Simulation summary

aluminum (Al) [Fmmm, orthorhombic] / SCAN / theoretical E$_{gap}$ 0.00 eV; vs experiment: Al (phase not stated): band gap 0 eV (a metal, no gap)
marcasite-type FeSe2 [Pnnm], +2% uniaxial strain along [001], other dimensions held / GLLB-SC / theoretical E$_{gap}$ 1.01 eV; vs experiment: unstrained FeSe2 (orthorhombic, Pnnm): band gap 1.0 eV